MoSi2, (4 3 -1) surface plane, C11b structure, unreconstructed, vicinal to (110), lowest-energy edge termination in PBEsol at midway chemical potentials, whose least coordinated atom is Si with 5 neighbours, stoichiometric
functional: LDA on rescaled PBEsol geometries
remark: not checked against measurements
E_vac − E_F: 4.51 eV

InGaZnO4 [P2/m, No. 10], Os_Ga, cation-ordered structure, total magnetic moment 2 μB for q = +1 and 3 μB for q = 0
functional: DD-r²SCAN
remark: a lower electronic state was found; such values missed their lab check
photoluminescence linewidth at 0 K for recombination of a valence-band hole with the defect in charge state 0: 0.49 eV

aqueous [Cu(NH3)(H2O)4]²⁺, square pyramidal, doublet
functional: B3LYP-D4/C-PCM with no outer waters
Cu–N(ammine) bond distance: 1.979 angstrom
shortest Cu–O(aqua) bond length: 2.011 angstrom
longest Cu–O(H2O) bond: 2.232 angstrom

the gas-phase reaction SiH2Br2 + HF → SiH2FBr + HBr
functional: r²SCAN-D4//PBE0-D3(BJ)
ΔH(298 K) of reaction: -47.7 kJ/mol

ZrO2 (polar orthorhombic, Pca2_1) co-doped with Gd on 6.25% and Ge on 3.12% of cation sites, with charge-compensating vacancies on 1.56% of the O sublattice, mechanically free, single SQS configuration Zr29Gd2GeO63, uniform polarization flip, spacer layers turn polar and polar layers turn into spacers
functional: GGA-PBEsol
remark: the same calculation in r2SCAN+rVV10 missed its lab check; real films switch at far lower fields
ideal coercive field from the steepest point of the switching energy profile, forward: 8.8 MV/cm
intrinsic coercive field from the maximum slope of the switching path, backward: 6.1 MV/cm

rhombohedral YOF [R-3m, No. 166], Mo_i
functional: r²SCAN with HSE06 band edges
remark: a lower state may be missing
zero-phonon line (ZPL) for hole capture at q = +1: 4.01 eV
Franck–Condon relaxation energy on hole trapping by the +1 charge state: 1.23 eV
avg. phonon energy (h⁺ capture at q = +1): 48 meV
Huang–Rhys factor S (lower bound, hole capture, q = +1): 25.5
classical barrier for nonradiative hole capture in charge state +1: 1.56 eV
photoluminescence linewidth at 300 K for recombination of a valence-band hole with the defect in charge state +1: 0.67 eV

bare Ru(0001), Al atom (in CH3Al; bonded to C, and to 3 Ru of the surface) of reacted AlMe3 (split into CH3Al (on Ru) and 2 × CH3 (on Ru)), coverage 0.99 per nm²
functional: r²SCAN+rVV10
remark: other products may be lower
Al–C bond length: 1.95 angstrom
shortest Al–Ru bond length to the surface: 2.51 angstrom
distance from Al to the farthest surface Ru atom bonded to it: 2.59 angstrom
vertical position with respect to the top non-H surface atom prior to adsorption: 2.0 angstrom

wurtzite GaN containing 8.33 at.% lanthanum relative to total cations, (0001) film, +2% epitaxial strain, one Ga44La4N48 SQS supercell
functional: r²SCAN+rVV10
density: 6.029 g/cm3
effective polar phonon frequency (⊥ c): 476 1/cm
effective polar phonon frequency for E ∥ c: 460 1/cm

beta-SiC, Co_i
functional: HSE
remark: a lower state may be missing; less sure for a partly filled d or f shell; a charge may not be stable; this method missed its lab check
(+/2+) defect level above the top of the valence band: 0.24 eV
(+/2+) defect level below the bottom of the conduction band: 1.99 eV

the reaction Al(CH2CHCH2)(N(CH3)2)* → Al(CH2CHCH2)* + N(CH3)2* on Al/Co-terminated CoAl(110)
functional: rev-vdW-DF2
remark: this method puts whole depositions too far uphill
reaction energy E_rxn, non-interacting separate adsorbates: 0.21 eV

clean TiN(100) slab, surface Ti atom (bonded to 5 N, and to Si of the adsorbate; 0.1 Å below the adsorbate-free surface's top heavy atom) beside intact adsorbed Si2Cl6, adsorbate coverage of 0.86 per nm²
functional: r²SCAN ΔSCF on r²SCAN+rVV10 geometries
remark: its lab check passed, but had no case like this; partly dissociated, with a bond stretched by over 18%
titanium 2p3/2 core-electron binding energy shift (ΔCEBE) from the same level in the substrate: -0.08 eV
initial-state term of ΔE_B(Ti 2p3/2) relative to the substrate line: -0.08 eV
Ti 2p3/2 final-state shift vs. the substrate line: 0.00 eV

substitutional Al on the W site in amorphous WN, arithmetic mean over sites
functional: r²SCAN
remark: not checked against measurements; a learned potential made the glass
substitutional formation energy referenced to bulk Al and bulk W: -0.72 eV

nitrogen vacancy near the SiO2/GaN(1-100) interface, z = 0.6 Å into GaN, with z = 0 at interface 2, site surrounded by 3 Ga and 1 Si nearest neighbours
functional: HSE
remark: one site in one model; shallow levels aren't counted; the defect moves or rebonds away from this site; includes a wider rearrangement of the stack
q(E_F = E_VBM), GaN: 3 e
q (E_F at GaN CBM): -1 e

gaseous SiCl3(OMe)⁻, doublet, anion of: trichloro(methoxy)silane
functional: ωB97X-D3(BJ)
Hirshfeld atomic charge of Si: 0.21 e
algebraically smallest Hirshfeld charge of an individual chlorine atom: -0.35 e
most positive chlorine Hirshfeld atomic charge: -0.25 e
methoxy group Hirshfeld charge q(OMe): -0.27 e
spin population (Hirshfeld) of the silicon atom: 0.54
minimum stockholder (Hirshfeld) spin population at an individual Cl atom: 0.06

hydroxylated α-Al2O3(0001) with a bridging OH density of 15.3 nm⁻², band of the O-H stretch of OH bonded to two Al (one mode per cell) at the reacting site before the step O-H* + O-MoF5* → (O)2MoF4* + HF (earlier: MoF6 binds at O-H and loses F as HF), cell covering 1.4 square nanometres
functional: r²SCAN+rVV10
remark: such values missed their lab check in r2SCAN+rVV10
harmonic frequency: 3858 1/cm
0→1 transition wavenumber (Morse oscillator estimate): 3671 1/cm
harmonic band position after H → D exchange: 2809 1/cm

bare Mo(110) versus amorphous SiO2 with 4.1 OH per nm², initial uptake of bis(ethylbenzene)molybdenum with no inhibitor, precursor at 10 Pa
functional: transition-state theory on optB88-vdW//r²SCAN+rVV10 (no better than guessing on published processes)
remark: r2SCAN+rVV10 missed its lab check on sticking probabilities; first steps on ideal surfaces, not a film's selectivity; one patch of a glass that a learned potential made; the limits are for a further step that takes 1 s or no time; the slab has a lower form; this approach missed its lab check on selectivity; uptake on Mo(110) may be too high; uptake on SiO2 is rough
lower bound on the orders of magnitude by which uptake is faster on Mo(110) than on SiO2 at 150 °C: 0.0
lower bound on the orders of magnitude by which uptake is faster on Mo(110) than on SiO2 at 250 °C: 2.0
lower bound on the orders of magnitude by which uptake is faster on Mo(110) than on SiO2 at 350 °C: 2.6
upper limit of the common logarithm of the uptake rate on Mo(110) divided by that on SiO2, 150 °C: 3.2
upper limit of the common logarithm of the uptake rate on Mo(110) divided by that on SiO2, 250 °C: 6.3
upper limit of the common logarithm of the uptake rate on Mo(110) divided by that on SiO2, 350 °C: 8.4

clean Mo(110) surface, C atom (in C5H5Ru; bonded to H, 2 C and Ru; one of 5 alike) of the adsorbed product of the step RuCp2 → Ru(C5H5)* + C5H5*, adsorbate coverage of 0.89 per nm²
functional: RPBE ΔSCF on r²SCAN+rVV10 geometries
remark: not checked against measurements; the product may have lower forms
C 1s core-electron binding energy shift (ΔCEBE) from C attached to H, 2 C and Ru in an isolated RuCp2 molecule after adding the work function of the surface without adsorbate: -1.13 eV

wurtzite GaN [P63mc], B on Ga's site next to B on Ga's site, charge +1, spin 1/2, about C1 symmetry, nucleus: Ga with 4 N at 1.91 to 2.01 Å, 2.01 Å from the atom with the most spin
functional: HSE
⁶⁹Ga quadrupole coupling constant: 18.7 MHz
η_EFG: 0.64
Voronoi atomic spin population ρ: -0.004 electrons
integrated s spin density inside the atomic PAW sphere: -0.005 electrons
p-projected spin magnetization within the atom's PAW sphere: -0.011 electrons
d-orbital spin population in the atom's PAW sphere: 0.008 electrons

CaNiGeH [P4/nmm, No. 129], relaxed using the r2SCAN functional
functional: HSE06 + Boltzmann transport with a constant relaxation time
remark: the same calculation in r2SCAN missed its lab check on Hall coefficients for a constant mean free path; so anisotropic that a polycrystal's value can lie far from the mean
initial slope dρ_H/dB of the ordinary Hall resistivity for B ∥ a at 295 K (negative if electron-like): 1.76 ×10⁻¹⁰ m³/C
ordinary weak-field Hall coefficient at 295 K with the field along the c axis (negative for electron-like carriers): -0.726 ×10⁻¹⁰ m³/C
directional mean of the ordinary Hall coefficient for ω_cτ ≪ 1 at 295 K (R_H < 0 for electrons): 0.930 ×10⁻¹⁰ m³/C

gaseous CF3CH=CHCF3, name: (E)-1,1,1,4,4,4-hexafluoro-2-butene
functional: CCSD(T)//ωB97X-D3(BJ)
remark: not checked against measurements
vertical photodetachment energy of the anion: 1.06 eV

diamond-cubic Ge [Fd-3m], interstitial Au, charge +1, no free-carrier scattering
functional: HSE06 (partly with r²SCAN force constants) + T-matrix and Boltzmann transport
remark: the same calculation in r2SCAN missed its lab check on dopants that give free carriers; rough, as it's largely extrapolated to long waves; rough, as an atom is too loosely held to be harmonic
phononic thermal conductivity at 300 K with 1 × 10²¹ defects per cubic centimetre: 9.43 W/(m·K)

interstitial H near the interface of amorphous HfO2 on amorphous InGaZnO4, 3.7 Å into the amorphous HfO2 from interface 2, bonded to 1 O at charge +1, bonded to 2 Hf at charge -1, Fermi level at the VBM of amorphous InGaZnO4, against H2 molecules
functional: HISS
remark: one site in one model; its depth differs with its charge; not checked against measurements
defect formation energy in charge state -1: 4.99 eV

amorphous gallium-zinc oxide (2:1 Ga:Zn), Ga atom (with a share of the trapped electrons; neighbours O at 1.86, 1.94 and 1.95 Å; nearest metal Ga at 2.53 Å; 1.42 Å from the defect) at an O vacancy holding one H (charge -1; as H on metal; the missing O was bonded to 3 Ga; nearest metals Ga at 1.4 Å, Ga at 1.6 Å, Ga at 2.2 Å, Ga at 3.4 Å and Zn at 3.4 Å)
functional: LAK ΔSCF on r²SCAN geometries
remark: not checked against measurements; a learned potential made the glass; metals trap two of the electrons, and in HSE06 such forms are almost never as stable as charge +1; without the cell's charged background, about 0.2 eV higher per unit of positive charge
Ga 2p chemical shift in binding energy, referenced to the average of all Ga sites in the defect-free film: -0.49 eV

bare (010) surface plane of NiSi (Pnma indexing, shortest cell edge along b), reaction Ru(tmm)(CO)3 → Ru(tmm)(CO)2* + CO* (Ru(tmm)(CO)3 = tricarbonyl(trimethylenemethane)ruthenium) at a full inhibitor layer of aniline (bound by aniline → C6H6N* + H*; 2.7 per nm²), cell footprint 1.13 nm²
functional: r²SCAN+rVV10
remark: not checked against measurements; from a constrained structure, not a true saddle; the slab has a lower form
E_TS relative to the separated reactants: 0.32 eV
activation barrier from the adsorbed state: 1.13 eV
shift of the transition-state energy by the inhibitor, inhibited less uninhibited surface, each at its best site: 1.80 eV